Simulation summary

| formula | space group | case | method | remark | energy per atom referenced to the Cm atomic arrangement [meV/atom] |
|---|---|---|---|---|---|
| Sc2Nb2AuAg | No. 2 | chemically ordered, C2/m | optB86b-vdW | doubtful: it includes the strain energy of another functional's geometry | 1.416 |
| Cd2VAsO7 | No. 12 | C2/m chemical order, 100% hetero-pairs | PBE0 | doubtful: it includes the strain energy of another functional's geometry | -1.578 |